Crystal & Case & Method & Remark & Breaking I-H bond distance at the TS [Å] & ν_imag of the transition state (magnitude, slab frozen) [cm-1] & q_Bader(ads) at the TS [e] & Zero-point energy contribution to the forward activation barrier [eV] \\
\hline
dissociation of adsorbed HI into adsorbed H and I on Al-terminated Al3Ta(110) precovered with 6.5 I per nm² & 1.4 nm² of surface per periodic cell & rev-vdW-DF2 & the layer has a lower arrangement that the search missed & 1.86 & 388 & -0.34 & -0.09 \\